Calculated properties

[DFT (r2SCAN)] Hf2Ni3Cu2 [#12]: states at the Fermi level per eV per atom of its element (Hf 5d) = 0.95, states at the Fermi level per eV per atom of its element (Ni 3d) = 0.60, states at the Fermi level per eV per atom of its element (Cu 3d) = 0.16
[r2SCAN+U] Sr2ScWO6 [R-3]: mean Bader basin volume (Sr) = 16.0 Å³, mean Bader basin volume (Sc) = 8.1 Å³, mean Bader basin volume (W) = 9.4 Å³, mean Bader basin volume (O) = 13.3 Å³